Computed values

BLYP gives NbIr2 (I4/mmm, no. 139) (remark: without LO-TO splitting) a highest Γ-point phonon frequency of 156 cm-1. HSE03 gives Sc2Co3Ga (R-3m, no. 166) (pressurized to 10 GPa) (remark: without LO-TO splitting) a highest Γ-point phonon frequency of 401 cm-1. r2SCAN predicts that MnFe2 (Cmcm, no. 63) (remark: without LO-TO splitting) has a highest Γ-point phonon frequency of 319 cm-1. LDA gives CsNbCl6 (R-3, no. 148) (remark: without LO-TO splitting) a highest Γ-point phonon frequency of 367 cm-1.